Computed values

Calculations on S substituting for Si at the Σ3 (112)[1-10] symmetric tilt boundary in fluorite CoSi2 (Si-site substitution, d = 2.2 Å from the GB plane, GB area per solute 1.04 nm²) with r²SCAN (remark: not checked against measurements) yield an E_seg vs. substitutional solute in bulk CoSi2 (E_seg < 0: segregation favored) of 0.03 eV.
With r²SCAN, we obtain for antimony substituted for silicon at the coincidence interface between silicon-terminated CoSi2(111) and beta-Si3N4(0001) (1 solute per 0.49 nm², 4:1 surface unit cell match, twist angle 0°, Si3N4 strain -1.2% and -1.2%) (remark: not checked against measurements; an idealized interface, with no sites tried inside the Si3N4) a lowest segregation energy, referenced to a substitutional site in bulk CoSi2 (negative values favour segregation) of -0.22 eV.
Calculations on S substituting for Co at the coincidence interface of Si-terminated CoSi2(111) with Ru(0001) (one solute atom per 0.86 nm², matched at 7:13 surface cells, rotated by 5.2°, Ru strained by 2% and 2%) with RPBE (remark: not checked against measurements; an idealized interface, with no sites tried inside the Ru) yield a lowest segregation energy, referenced to a substitutional site in bulk CoSi2 (negative values favour segregation) of -0.47 eV.
Calculations on B_Si at the CoSi2(111)/3C-SiC(111) coincidence interface with Si termination on both sides (1 solute per 1.10 nm², 9:13 surface unit cell match, twist angle 13.9°, SiC strain 1.5% and 1.5%) with r²SCAN (remark: not checked against measurements; an idealized interface, with no sites tried inside the SiC; the solute relaxes over 1 Å off that site) yield a lowest segregation energy, referenced to a substitutional site in bulk CoSi2 (negative values favour segregation) of -1.02 eV.
Calculations on P substituting for Co at the coincidence interface of Si-terminated CoSi2(111) with Ta-terminated WC-type TaN(0001) (substituting at the Co site of greatest compression, areal density one solute per 0.86 nm², 7:12 cell matching, rotation angle 10.9°, TaN in-plane strains of -2.2% and -2.2%) with r²SCAN (remark: not checked against measurements; an idealized interface, with no sites tried inside the TaN) yield an E_seg vs. substitutional solute in bulk CoSi2 (E_seg < 0: segregation favored) of 0.58 eV.
With r²SCAN, we obtain for Cu substituting for Co at the coincidence interface of Si-terminated CoSi2(111) with Ti(0001) (area per solute 0.86 nm², surface cell ratio 7:12, relative rotation 10.9°, residual Ti strain -2.2% / -2.2%) (remark: not checked against measurements; an idealized interface, with no sites tried inside the Ti; the partner has distorted; the host has moments that may be an artifact; the interface was relaxed in a higher electronic state) a lowest segregation energy, referenced to a substitutional site in bulk CoSi2 (negative values favour segregation) of -0.01 eV.
Calculations on Cl substituting for Co at the coincidence interface of Si-terminated CoSi2(111) with N-terminated wurtzite AlN(000-1) (1 solute per 1.10 nm², 9:13 surface unit cell match, twist angle 13.9°, AlN strain 0.7% and 0.7%) with PBEsol (remark: not checked against measurements; an idealized interface, with no sites tried inside the AlN) yield a lowest segregation energy, referenced to a substitutional site in bulk CoSi2 (negative values favour segregation) of -1.47 eV.